compound & symmetry & system & functional & remark & result \\
\hline
ordered W$_{0.5}$Mo$_{0.5}$Te$_2$ & #187 & neutral H interstitial defect (H$_{i}$), cell size N$_{atoms}$ = 24 & LDA & doubtful & net spin magnetisation per cell 0.000 Bohr magnetons; largest on-site spin moment 0.000 Bohr magnetons \\
ordered In$_{0.25}$Ga$_{0.75}$Te$_{0.5}$Se$_{0.5}$ & #156 & substitutional Pb impurity at the Ga site (PbGa) (next to 1 Ga and 3 Te), 1 of 12 replaced & PBE+D3(BJ) & doubtful: the moment doesn't fit the electron count, so bands are partly filled on this k-mesh & net spin magnetisation per cell 0.555 Bohr magnetons; largest on-site spin moment 0.078 Bohr magnetons \\
ε-InSe & #187 & substitutional Sn impurity at the In site (SnIn) (site 2 of 2), doped at 1 in 16, biaxially strained by +1.5% in the (0001) plane & PBE+D3(BJ) & doubtful: the moment doesn't fit the electron count, so bands are partly filled on this k-mesh & net spin magnetisation per cell 0.556 Bohr magnetons; largest on-site spin moment 0.065 Bohr magnetons \\
Cu1 O2 Rb3 & #14 & neutral H interstitial defect (H$_{i}$), cell size N$_{atoms}$ = 24 & r2SCAN & - & net spin magnetisation per cell 0.999 Bohr magnetons; largest on-site spin moment 0.061 Bohr magnetons \\
Al5BN6 & R3 & neutral B interstitial, 48-atom cell & optB86b-vdW & - & net spin magnetisation per cell 1 Bohr magnetons; largest on-site spin moment 0.252 Bohr magnetons \\
In2Ga4AlP7 & Imm2 & neutral P vacancy (site 4 of 7), 28-atom cell & PBEsol & doubtful & net spin magnetisation per cell 0.156 Bohr magnetons; largest on-site spin moment 0.009 Bohr magnetons \\
Br1 P1 Ti1 & #156 & neutral antisite Br on the P sublattice (BrP), cell size N$_{atoms}$ = 27 & PBE+D3(BJ) & doubtful: the moment doesn't fit the electron count, so bands are partly filled on this k-mesh & net spin magnetisation per cell 1.778 Bohr magnetons; largest on-site spin moment 0.284 Bohr magnetons \\
Sn3Ge3N8 & P-6 & Si substituting for N (next to 2 Ge and 1 Sn), 6.25% Si & LDA & - & net spin magnetisation per cell 0.926 Bohr magnetons; largest on-site spin moment 0.591 Bohr magnetons \\
ordered Mg$_{0.5}$Zn$_{0.5}$F$_2$ & #113 & substitutional Li impurity at the Zn site (LiZn), 1 of 4 replaced & PBE & doubtful & net spin magnetisation per cell 0.999 Bohr magnetons \\
ordered In$_{0.25}$Al$_{0.75}$N & #156 & substitutional Si impurity at the Al site (SiAl) (site 1 of 3), 8.33% Si doping & PBE0 & doubtful & net spin magnetisation per cell 0.500 Bohr magnetons; largest on-site spin moment 0.036 Bohr magnetons \\
CuAu-ordered Ga2SbAs & P-4m2 & neutral Sb interstitial, 32-atom cell & PBE+D3(BJ) & doubtful: the moment doesn't fit the electron count, so bands are partly filled on this k-mesh & net spin magnetisation per cell 0.782 Bohr magnetons; largest on-site spin moment 0.243 Bohr magnetons \\
Al1 O3 Y1 & #155 & substitutional Ge impurity at the Al site (GeAl), 1 of 8 replaced & r2SCAN & - & net spin magnetisation per cell 1 Bohr magnetons; largest on-site spin moment 0.187 Bohr magnetons \\